According to r2SCAN + transition-state theory with r2SCAN vibrations, Pd2Si in P-62m (stoichiometric crystal) (remark: this method missed its lab check on diffusion in compounds; the vibrations may not be converged with the k-points; the crystal distorts easily, so it may depend on the cell; may be far off, as the crystal is nearly unstable; a lower path may exist) has a log10 D_Pd (cm²/s) at 100 °C, ∥ c, net transport, not tracer of -27.5, a log10 D_Pd (cm²/s) at 300 °C, ∥ c, net transport, not tracer of -19.3, a log10 D_Pd (cm²/s) at 400 °C, ∥ c, net transport, not tracer of -17.1 and a D0,c(Pd), net-transport diffusivity, not tracer of 4e-05 cm²/s.